Crystal  Space group  System  Method  Result
La3CuSnSe7  P63  Zr at the La position (ZrLa)  r2SCAN+rVV10 with HSE06 band edges  ZPL for capture of a valence-band hole (initial charge state 0) 1.65 eV; relaxation energy for hole capture in charge state 0 0.26 eV; mean phonon energy E_ph for capture of a hole by the 0 charge state 18 meV; lower limit of the Huang-Rhys parameter for hole capture at q = 0 14.9; classical barrier height E_b for nonradiative h⁺ capture at q = 0 1.83 eV; luminescence peak if a centre of charge 0 captures a hole radiatively 1.38 eV
MgAs2  I4122  neutral As vacancy (VAs), μ_As at the As-rich limit  r²SCAN  defect formation energy without geometry optimisation 2.45 eV; net magnetic moment change Δμ 1 μ_B